Simulation summary

Σ5(430)/(100)[001] asymmetric tilt GB in fcc Ir by GGA-PBEsol (remark: the same calculation in r2SCAN missed its lab check) => grain-boundary energy, γ_GB 1.987 J m-2
asymmetric [111] tilt grain boundary in fcc Cu with misorientation angle 38.2° and boundary planes (0 1 -1)/(-5 8 -3) by r²SCAN (remark: not checked against measurements) => grain-boundary energy γ_GB 0.98 J m-2